r²SCAN run on Nd4Mg7Ge6 (space group C2/m) finished: ⟨q_Bader⟩(Nd) = 1.38 e, ⟨q_Bader⟩(Mg) = 1.48 e, ⟨q_Bader⟩(Ge) = -2.65 e
r²SCAN run on HoCuGe (space group P6_3/mmc) finished: absorption cross section per unit volume of a small sphere in water from 400 to 700 nm = 21 μm²/μm³, absorption cross section per unit volume of a small sphere in water from 700 to 1350 nm = 3.9 μm²/μm³
r²SCAN run on Tl2Cr3O12 (space group Pbcn) finished: ΔHf = -1.45 eV atom⁻¹
HSE06 run on K2Zn(SO4)2·6H2O Tutton salt finished: computed direct gap Eg^dir = 6.93 eV, computed band gap in the presence of spin-orbit coupling = 6.93 eV
r2SCAN+rVV10 run on Tl2MnSb2Se6 (space group C2/m) finished: total magnetic moment per atom = 0.29 μB per atom
r2SCAN+rVV10 run on NaLuSe2 (space group R-3m) finished: volume = 24.1 Å^3/atom
r²SCAN run on MnRhAs (space group P4/nmm) finished: total magnetic moment per atom = 0.00 μB per atom
HSE06 run on C18H14Cl2N2Zn (space group P-1) finished: computed direct gap Eg^dir = 3.73 eV, computed band gap in the presence of spin-orbit coupling = 3.68 eV
r²SCAN run on LaIr4Ge2 (space group P42/mnm) finished: average Bader volume per La atom = 19.6 Å3, average Bader volume per Ir atom = 18.1 Å3, average Bader volume per Ge atom = 13.6 Å3
r²SCAN run on MgNiPt6 (space group P4/mmm) finished: total magnetic moment per atom = 0.00 μB per atom
r²SCAN run on AgMnSeF2 (space group P4/mmm) finished: ρλ product along the least favorable axis = 40.1 ×10⁻¹⁶ Ω m², degree of spin polarization of the current = 35 %
r²SCAN run on SrRuZn3 (space group Pm-3m) finished: electric field gradient Vzz at Sr = 0.00 ×10²¹ V/m², electric field gradient Vzz at Ru = 0.00 ×10²¹ V/m², electric field gradient Vzz at Zn = -9.62 ×10²¹ V/m², ηQ(Zn) = 0.00, Zn quadrupolar coupling constant CQ (absolute value) = 28.4 MHz, highest nuclear quadrupole resonance frequency of zinc = 8.51 MHz
r²SCAN run on Lu7Ni2Te2 (space group Imm2) finished: electronic DOS at the Fermi energy = 0.69 per eV per atom
r2SCAN+rVV10 run on VHSe (space group P2_1/m) finished: interband contribution to ε2 at 0.5 eV = 27, interband contribution to ε2 at 0.75 eV = 18, interband contribution to ε2 at 1 eV = 20, interband contribution to ε2 at 1.25 eV = 8.9, interband contribution to ε2 at 1.5 eV = 8.5, interband contribution to ε2 at 2 eV = 7.4
r²SCAN run on Na3Hg2RhO6 (space group C2/m) finished: total magnetic moment per atom = 0.00 μB per atom
r²SCAN run on Nb12InSb3 (space group Pmmm) finished: volume = 18.5 Å^3/atom